{"compound": "discandium carbide", "space_group": "R-3m, rhombohedral", "method": "r²SCAN", "density [g/cc]": 3.18, "ΔE vs. competing phases [meV atom⁻¹]": -80, "cohesive energy of the solid [eV/atom]": 5.80, "DOS(EF) [per eV per atom]": 0.54}
{"compound": "K2FeGaO4", "space_group": "I-4", "method": "r2SCAN+rVV10", "density [g/cc]": 3.67, "ΔE vs. competing phases [meV atom⁻¹]": 36, "cohesive energy of the solid [eV/atom]": 4.57}
{"compound": "Bi2Th3O7Te2", "space_group": "P-3m1, trigonal", "method": "r2SCAN+rVV10", "density [g/cc]": 9.29, "ΔE vs. competing phases [meV atom⁻¹]": 53, "cohesive energy of the solid [eV/atom]": 6.41}
{"compound": "rubidium tetrafluoroaluminate", "space_group": "P4/mbm, tetragonal", "method": "r²SCAN", "density [g/cc]": 3.81, "ΔE vs. competing phases [meV atom⁻¹]": -19}
{"compound": "SbAsS3", "space_group": "P21/c, monoclinic", "measured": "density = 3.92 g/cm³ (getchellite, measured specific gravity)", "method": "r2SCAN+rVV10", "density [g/cc]": 3.88, "ΔE vs. competing phases [meV atom⁻¹]": 24, "cohesive energy of the solid [eV/atom]": 3.24}
{"compound": "CoO(OH)·H2O", "space_group": "P1, triclinic", "measured": "Co(OH)3 (phase not stated): density = 4.46 g/cm³", "method": "r2SCAN+rVV10", "density [g/cc]": 3.79, "ΔE vs. competing phases [meV atom⁻¹]": 42, "cohesive energy of the solid [eV/atom]": 4.09}
{"compound": "GdRhIrSi2 (gadolinium rhodium iridium silicide)", "space_group": "P4/nmm, tetragonal", "method": "r²SCAN", "density [g/cc]": 10.23, "ΔE vs. competing phases [meV atom⁻¹]": 6, "cohesive energy of the solid [eV/atom]": 6.35, "DOS(EF) [per eV per atom]": 0.25}
{"compound": "Rb2KInF6", "space_group": "Fm-3m", "method": "r²SCAN", "density [g/cc]": 3.84, "ΔE vs. competing phases [meV atom⁻¹]": 15, "cohesive energy of the solid [eV/atom]": 3.98}